Simulation summary

crystal  symmetry  system  functional  remark  result
ScAl7N8  #8  substitutional Nb on the Sc site (Nb_{Sc}), atomically ordered alloy  r2SCAN with HSE06 band edges  -  highest stable charge 2 e; lowest stable charge -1 e
diarsenic triselenide (As2Se3)  #12  interstitial Al (Al_{i})  HSE06  a charge may not be stable; a lower state may be missing; this method missed its lab check  highest stable charge 3 e